Computed values

According to rev-vdW-DF2, the band of the bend of CH bonded to two C and Ru (the 5th highest in wavenumber of 6 such; 2 modes per cell) at the reacting site after the step O-H* + RuCpEt(CO)2 → O-Ru(C5H5)(CO)2* + C2H6 on α-cristobalite SiO2(101) with a single-silanol density of 4.9 nm⁻² (1.6 nm² cell) (remark: not checked against measurements; the product may have lower forms) has an I_IR per cell (E ⊥ surface) of 4.9 km/mol.